{"formula": "monoclinic GeSiSn", "sg": "Pm", "case": "Sn_Si⁰ (next to 2 Ge, 1 Si and 1 Sn), pure-element reservoirs, 24-atom supercell", "xc": "PET-OMAD-S (machine-learned potential)", "formation enthalpy [eV]": 0.1}
{"formula": "rhombohedral GeSe", "case": "V_Se⁰, 32-atom simulation cell, Se-rich chemical potentials", "xc": "PET-OMAD-S (machine-learned potential)", "formation enthalpy [eV]": 2.0}
{"formula": "Fe4CoPdNi2", "sg": "Amm2", "case": "neutral Fe-on-Pd antisite, 32-atom cell, from the pure elements", "xc": "PET-OMat-S (machine-learned potential)", "formation enthalpy [eV]": 0.3}
{"formula": "rhombohedral CHfNZr", "sg": "R3m", "case": "V_Zr⁰, pure-element reservoirs, 28-atom supercell", "xc": "revPBE", "remark": "doubtful: it includes the strain energy of another functional's geometry", "formation enthalpy [eV]": 5.0}
{"formula": "monoclinic GeSi3", "sg": "P2_1/m", "case": "H_i⁰, 32-atom simulation cell, Ge-rich chemical potentials", "xc": "DFT (PBE)", "formation enthalpy [eV]": 1.5}
{"formula": "orthorhombic Ge7Si", "sg": "Pmm2", "case": "Ge_i⁰, 32-atom simulation cell, Si-rich chemical potentials", "xc": "MACE-MPA-0 (machine-learned potential)", "formation enthalpy [eV]": 2.7}
{"formula": "monoclinic S3Se2Zn5", "sg": "Cm", "case": "V_S⁰ (site 3 of 3), pure-element reservoirs, 30-atom supercell", "xc": "DFT (PBEsol)", "formation enthalpy [eV]": 3.7}
{"formula": "C54 Si2Ti", "case": "V_Ti⁰, 36-atom simulation cell, Ti-rich chemical potentials", "xc": "r2SCAN meta-GGA", "remark": "doubtful: it includes the strain energy of another functional's geometry", "formation enthalpy [eV]": 4.1}
{"formula": "rhombohedral Al4CuPt", "sg": "R-3m", "case": "Pt_Al⁰ (10-fold site), pure-element reservoirs, 24-atom supercell", "xc": "r2SCAN meta-GGA", "remark": "doubtful: a label or description may not fit the structure that was computed", "formation enthalpy [eV]": -0.1}
{"formula": "BaCaSb4", "sg": "Pm", "case": "neutral Ca-on-Sb antisite (site 1 of 4), 24-atom cell, from the pure elements", "xc": "DFT (PBEsol)", "formation enthalpy [eV]": -0.1}
{"formula": "Nb2CAs MAX phase", "sg": "P63/mmc", "case": "neutral H interstitial, 32-atom cell, from the pure elements", "xc": "r2SCAN meta-GGA", "formation enthalpy [eV]": 1.4}
{"formula": "Al5P4As", "sg": "I-4", "case": "neutral Al interstitial, 40-atom cell, from the pure elements", "xc": "PET-OMat-S+D3(BJ) (machine-learned potential)", "formation enthalpy [eV]": 3.1}
{"formula": "Ba2ZnO3", "sg": "C2/c", "case": "neutral O vacancy (site 3 of 4), 24-atom cell, from the pure elements", "xc": "DFT (PBEsol)", "formation enthalpy [eV]": 4.2}
{"formula": "BiSbTe3", "sg": "R3m", "case": "neutral Bi vacancy, 35-atom cell, from the pure elements", "xc": "r²SCAN+D4", "remark": "doubtful: it includes the strain energy of another functional's geometry", "formation enthalpy [eV]": 1.9}
{"formula": "trigonal CdHgTe2", "sg": "P3m1", "case": "V_Te⁰ (next to 1 Cd and 3 Hg), pure-element reservoirs, 36-atom supercell", "xc": "DFT (PBEsol)", "formation enthalpy [eV]": 2.1}
{"formula": "W3MoO12", "sg": "P4mm", "case": "neutral W vacancy (site 2 of 3), 32-atom cell, from the pure elements", "xc": "revPBE", "remark": "doubtful: it includes the strain energy of another functional's geometry", "formation enthalpy [eV]": 16.8}
{"formula": "CdGeNAs", "sg": "P3m1", "case": "neutral Ge vacancy, 36-atom cell, from the pure elements", "xc": "DFT (PBE)", "remark": "doubtful", "formation enthalpy [eV]": 3.4}
{"formula": "orthorhombic GeO8Si3", "sg": "Cmmm", "case": "V_Si⁰ (site 2 of 2), pure-element reservoirs, 24-atom supercell", "xc": "PBE+D3(BJ)", "remark": "doubtful: it includes the strain energy of another functional's geometry", "formation enthalpy [eV]": 14.0}
{"formula": "trigonal Se2Sn3Te", "sg": "P-3m1", "case": "V_Sn⁰ (next to 3 Se and 3 Te), pure-element reservoirs, 24-atom supercell", "xc": "DFT (PBE)", "remark": "doubtful: it includes the strain energy of another functional's geometry", "formation enthalpy [eV]": 0.5}
{"formula": "tetragonal Ge7Sn", "sg": "I-42m", "case": "V_Sn⁰, 32-atom simulation cell, Sn-rich chemical potentials", "xc": "DFT (PBEsol)", "formation enthalpy [eV]": 2.3}
{"formula": "cubic Ag2CdMg", "sg": "Fm-3m", "case": "Cd_Mg⁰, pure-element reservoirs, 32-atom supercell", "xc": "DFT (PBEsol)", "formation enthalpy [eV]": 0.5}
{"formula": "trigonal Ge3Si2Sn", "sg": "P3m1", "case": "Sn_Ge⁰ (site 1 of 6), pure-element reservoirs, 48-atom supercell", "xc": "r2SCAN meta-GGA", "formation enthalpy [eV]": 0.2}
{"formula": "triclinic Hf2N7Ti5", "sg": "P-1", "case": "V_Hf⁰, pure-element reservoirs, 28-atom supercell", "xc": "r2SCAN meta-GGA", "formation enthalpy [eV]": 2.9}
{"formula": "half-Heusler HfPdSn", "case": "Pd_Sn⁰, pure-element reservoirs, 24-atom supercell", "xc": "r2SCAN meta-GGA", "formation enthalpy [eV]": 2.2}
{"formula": "rhombohedral Ge3Si7", "sg": "R3m", "case": "Si_Ge⁰ (site 3 of 3), 30-atom simulation cell, Si-rich chemical potentials", "xc": "DFT (PBE)", "formation enthalpy [eV]": 0.0}
{"formula": "orthorhombic Al3AsSb2", "sg": "Imm2", "case": "V_Sb⁰, pure-element reservoirs, 30-atom supercell", "xc": "DFT-LDA", "formation enthalpy [eV]": 3.4}
{"formula": "monoclinic Cd4Te5Zn", "sg": "Cm", "case": "V_Cd⁰ (site 4 of 4), pure-element reservoirs, 30-atom supercell", "xc": "PBEsol+D3", "remark": "doubtful: it includes the strain energy of another functional's geometry", "formation enthalpy [eV]": 2.5}
{"formula": "LiNbO3-type LiO3Ta", "case": "Li_Ta⁰, pure-element reservoirs, 40-atom supercell", "xc": "revPBE", "remark": "doubtful: it includes the strain energy of another functional's geometry", "formation enthalpy [eV]": 13.4}
{"formula": "CuNi2O4", "sg": "Fd-3m", "case": "neutral Cu vacancy, 28-atom cell, from the pure elements", "xc": "DFT (PBE)", "remark": "doubtful: it includes the strain energy of another functional's geometry", "formation enthalpy [eV]": 1.2}
{"formula": "trigonal PtS2Se2Ta", "sg": "P-3m1", "case": "O_i⁰, pure-element reservoirs, 24-atom supercell", "xc": "PBE+D3(BJ)", "formation enthalpy [eV]": -0.2}
{"formula": "monoclinic Cd2MgO6Zn3", "sg": "C2", "case": "Cd_i⁰, pure-element reservoirs, 36-atom supercell", "xc": "r²SCAN+rVV10", "remark": "doubtful: it includes the strain energy of another functional's geometry", "formation enthalpy [eV]": 1.9}
{"formula": "rhombohedral As3Ca4In4Sb", "sg": "R3m", "case": "V_As⁰, pure-element reservoirs, 24-atom supercell", "xc": "LAK", "remark": "doubtful: it includes the strain energy of another functional's geometry", "formation enthalpy [eV]": 2.4}